DFT results

compound	system	theory	remark	initial-state Ti 2p binding energy shift due to the defect, for a single atom 1.8 Å from the defect centre [eV]	initial-state Zr 3d binding energy shift due to the defect, for a single atom 2.0 Å from the defect centre [eV]	initial-state Zr 3d binding energy shift due to the defect, for a single atom 2.2 Å from the defect centre [eV]	initial-state O 1s binding energy shift due to the defect, for a single atom 2.3 Å from the defect centre [eV]	initial-state O 1s binding energy shift due to the defect, for a single atom 2.7 Å from the defect centre [eV]	initial-state O 1s binding energy shift due to the defect, for a single atom 2.8 Å from the defect centre [eV]
orthorhombic-phase Hf0.5Zr0.5O2 with TiN(111) top and bottom electrodes	interstitial H (1.8 Å into the orthorhombic Hf0.5Zr0.5O2 from the electrode's outer plane that the polarization points towards; nearest its centre are H at 0.0 Å, Ti at 1.8 Å and Zr at 2.0 Å) in a stack	PBEsol on r²SCAN geometries	atoms' shifts narrowly missed their lab check; one small model of the interface; the stack's own moments are left out	0.11	0.22	0.06	-0.04	-0.34	-0.13